Simulation summary

We ran r2SCAN+rVV10 on one H2O molecule in organosilicate glass (SiCOH) with one methyl group to each Si (modelled as Si22C22O33H66) (at one cell's bottleneck, centred 1.71 Å from the nearest atom of the undisturbed glass, closest contact H to O 1.87 Å, at the transition state) (remark: the glass is a bond-switching model; a lower path may be missing) and found that its largest harmonic wavenumber of the guest species with the host immobilized is 3780 cm^-1, its 2nd largest harmonic wavenumber of the guest species with the host immobilized is 3670 cm^-1, its rigid-host harmonic frequency ω of guest mode 3 (in descending order of frequency) is 1610 cm^-1, its 4th highest harmonic frequency of the guest (host atoms fixed) is 590 cm^-1, its 5th highest harmonic frequency of the guest (host atoms fixed) is 470 cm^-1 and its 6th highest harmonic frequency of the guest (host atoms fixed) is 360 cm^-1.
When the reaction Si(NH2)(OSiH3)2(NHSiH3) + H3PO4 → SiH3(NH2) + Si(NH2)(OSiH3)2(OP(O)(OH)2) in water (undissociated molecules at 1 mol/L in pure water, no explicit solvent) is calculated with ωB97M-V/SMD//B3LYP-D4 (remark: checked against only a few measurements), the ΔG_rxn at 25 °C is -38.9 kJ/mol and the electronic energy change of the reaction is -52.3 kJ/mol.
When a Rh_Si center in β-N4Si3 in P6_3/m (net spin 2 μB at charge -1 and 3 μB at charge -2) is calculated with DD-r2SCAN, the (2-/-) double acceptor level above the valence band is 3.61 eV and the (2-/-) double acceptor level below the conduction band is 3.34 eV.
We ran rev-vdW-DF2 on Co(CH2CHCH2) adsorbed on Co/Si-terminated CoSi(100) and found that its shortest interfacial Co–Si bond, adsorbate Co to surface Si is 2.16 Å, its d_min(Co_ads-Co_surf) is 2.52 Å, its shortest interfacial C–Co bond, adsorbate C to surface Co is 2.29 Å, its longest cobalt-carbon bond length in the adsorbate is 2.07 Å, its longest carbon-hydrogen bond length in the adsorbate is 1.11 Å and its largest C-C bond length inside the adsorbate is 1.43 Å.